Simulation summary

Task: estimate the r2SCAN+rVV10 result for Tl6SBr4 (space group P4/mnc).
Answer: electron density of states mass 0.34 m_e, effective density of conduction states at 300 K 5.1e+18 per cm³, distance to the next conduction band 0.05 eV, hole mass 0.33 m_e, hole density of states mass 0.47 m_e and effective density of valence states at 300 K 8.1e+18 per cm³

Task: estimate the r2SCAN+U result for MgNiP<sub>2</sub>O<sub>7</sub> (space group P-1, #2).
Answer: electron density of states mass 23 m_e, effective density of conduction states at 300 K 2.8e+21 per cm³, distance to the next conduction band of its spin 0.05 eV, hole mass 12 m_e, hole density of states mass 12 m_e and effective density of valence states at 300 K 9.9e+20 per cm³